crystal & space group & theory & fraction of hole scattering due to polar phonons in the pure crystal at 300 K [%] & AMSET p-type PF_best/PF_worst at 300 K and the optimal doping for the best axis & maximum p-type power factor along the best axis at 300 K from AMSET [μW/(cm K²)] & AMSET electrical conductivity at 300 K for a hole concentration of 10¹⁹ cm⁻³ [S/cm] & μ$_p$ from AMSET at 300 K and 10¹⁹ holes/cm³ [cm² V⁻¹ s⁻¹] \\
\hline
Al$_4$GeSb$_2$Te & I$\bar{4}$2m & AMSET without the carriers' screening of phonons (r²SCAN's bands fitted to HSE06's, with spin-orbit coupling) & 83 & 1.0 & 15.7 & 179 & 112 \\
AgZn$_2$InTe$_4$ (silver zinc indium telluride) & I$\bar{4}$2m & AMSET without the carriers' screening of phonons (r²SCAN's bands fitted to HSE06's, with spin-orbit coupling) & 96 & 1.0 & 10.0 & 94 & 59 \\
BiInTe (bismuth indium telluride) & Pnma & AMSET without the carriers' screening of phonons (r²SCAN's bands fitted to HSE06's, with spin-orbit coupling) & 86 & 54.4 & 24.9 & 121 & 76 \\
AgCuCdSiSe$_4$ & I$\bar{4}$ & AMSET without the carriers' screening of phonons (r²SCAN's bands fitted to HSE06's, with spin-orbit coupling) & 97 & 1.3 & 9.3 & 43 & 27 \\
Lu3CuO6 & P-1 & AMSET without the carriers' screening of phonons (r²SCAN's bands fitted to HSE06's, with spin-orbit coupling) & 87 & 357.2 & 11.9 & 11 & 7 \\
Cu$_2$ZnSiSe$_2$S$_2$ & C2 & AMSET without the carriers' screening of phonons (r²SCAN's bands fitted to HSE06's, with spin-orbit coupling) & 98 & 1.1 & 9.5 & 46 & 29 \\
SrSc2S4 & Pnma & AMSET without the carriers' screening of phonons (r²SCAN's bands fitted to HSE06's, with spin-orbit coupling) & 99 & 3.7 & 4.1 & 33 & 21 \\
MgZn2Se3 & Cc & AMSET (r²SCAN's bands fitted to HSE06's, with spin-orbit coupling) & 94 & 1.1 & 16.0 & 49 & 30 \\
ordered KTe$_{0.5}$Se$_{1.5}$ & P2$_1$/c & AMSET without the carriers' screening of phonons (r²SCAN's bands fitted to HSE06's, with spin-orbit coupling) & 98 & 1.2 & 0.4 & 1 & 1 \\
LiCuAl2Te4 & I-4 & AMSET without the carriers' screening of phonons (r²SCAN's bands fitted to HSE06's, with spin-orbit coupling) & 96 & 1.1 & 9.8 & 76 & 47 \\
Ga$_4$SiSb$_2$Te & I$\bar{4}$2m & AMSET without the carriers' screening of phonons (r²SCAN's bands fitted to HSE06's, with spin-orbit coupling) & 85 & 1.0 & 19.1 & 323 & 202 \\